amorphous InGaZnO4, Cl_i, site-averaged
functional: hybrid DFT (HSE06)
remark: this method failed its lab check; a learned potential made the glass
E(+1/0) - E_VBM: 1.95 eV
donor ionization energy (+1/0): 0.74 eV
acceptor ionization energy (0/-1): 1.17 eV
E_CBM - E(0/-1): 1.52 eV
E(+1/-1) - E_VBM: 1.56 eV
E_CBM - E(+1/-1): 1.13 eV

amorphous Si4O5N2, interstitial C, mean over sites
functional: hybrid DFT (HSE06)
remark: this method failed its lab check in oxides; a learned potential made the glass; HSE06 spreads holes too much in silica
E(-1/-2) - E_VBM: 4.66 eV
E_CBM - E(-1/-2): 0.80 eV
E(+2/0) - E_VBM: 1.37 eV
E_CBM - E(+2/0): 4.08 eV

amorphous SiN1.333, Li_Si, site-averaged
functional: hybrid DFT (HSE06)
remark: this method failed its lab check in oxides; a learned potential made the glass
E(-1/-2) - E_VBM: 2.34 eV
E_CBM - E(-1/-2): 1.87 eV
E(-2/-3) - E_VBM: 2.40 eV
E_CBM - E(-2/-3): 1.81 eV
E(-1/-3) - E_VBM: 2.37 eV
E_CBM - E(-1/-3): 1.84 eV

amorphous Ta2O5, Cl on O's site, mean over sites
functional: DFT (r2SCAN)
remark: the same calculation in HSE06 failed its lab check; a learned potential made the glass
E(+1/0) - E_VBM: 3.69 eV
acceptor ionization energy (0/-1): 3.56 eV
E(+1/-1) - E_VBM: 3.62 eV

amorphous LaAlO3, Ge_La, site-averaged
functional: hybrid DFT (HSE06)
remark: this method failed its lab check; a learned potential made the glass
E(+1/0) - E_VBM: 3.76 eV
donor ionization energy (+1/0): 1.51 eV
acceptor ionization energy (0/-1): 2.45 eV
E_CBM - E(0/-1): 2.81 eV
E(+1/-1) - E_VBM: 3.11 eV
E_CBM - E(+1/-1): 2.16 eV

amorphous HfO2, Sr_Hf, site-averaged
functional: hybrid DFT (HSE06)
remark: this method failed its lab check; a learned potential made the glass
acceptor ionization energy (0/-1): 2.11 eV
E_CBM - E(0/-1): 3.50 eV
E(-1/-2) - E_VBM: 1.24 eV
E_CBM - E(-1/-2): 4.38 eV
E(0/-2) - E_VBM: 1.68 eV
E_CBM - E(0/-2): 3.94 eV

amorphous La2Hf2O7, Na_i, site-averaged
functional: DFT (r2SCAN)
remark: the same calculation in HSE06 failed its lab check; a learned potential made the glass
E(+1/0) - E_VBM: 3.71 eV

amorphous Y2O3, Yb_Y, site-averaged
functional: hybrid DFT (HSE06)
remark: this method failed its lab check; a learned potential made the glass
acceptor ionization energy (0/-1): 4.44 eV
E_CBM - E(0/-1): 0.75 eV